NH$_{2}$/NH-terminated amorphous Si$_{3}$N$_{4}$ (4.3 NH$_{2}$/nm², 4.3 NH/nm²), tricarbonyl(trimethylenemethane)ruthenium adsorbed on a full inhibitor layer of trichloro(propyl)silane (bound by Si(nPr)Cl3 + H* → SiC3H7Cl2* + HCl; 2.6 per nm²), slab cell with a surface area of 1.16 nm² by HSE06-D3(BJ)//r2SCAN+rVV10 (remark: not checked against measurements; one patch of a glass that a learned potential made; the slab has a lower form) -> molecular adsorption energy (negative if bound) -0.64 eV
F/TiN(111) (1 ML, adsorbed at the next-layer N sites), MoF6 adsorbed, slab cell with a surface area of 0.93 nm² by r2SCAN+rVV10 (remark: not checked against measurements; includes a rearrangement of the surface) -> molecular adsorption energy (negative if bound) -2.11 eV
wurtzite ZnO(0001) surface hydroxylated with 5.6 OH/nm² at bridging sites, (dimethylamino)trimethylsilane adsorbed, slab cell with a surface area of 1.08 nm² by HSE06-D3(BJ)//r2SCAN+rVV10 (remark: not checked against measurements; includes a rearrangement of the surface; the polar slab has an unscreened field) -> molecular adsorption energy (negative if bound) -0.93 eV
bare Ru(0001), tetrakis(dimethylamido)hafnium adsorbed on a full inhibitor layer of pyridine (bound by pyridine → pyridine*; 2.5 per nm²), less one molecule per cell,, 1.57 nm² cell by optB88-vdW//r2SCAN+rVV10 (remark: not checked against measurements) -> molecular adsorption energy (negative if bound) -1.27 eV